PBE gives Ti2Au3In3 (Amm2) a volume of 19 Å³ per atom.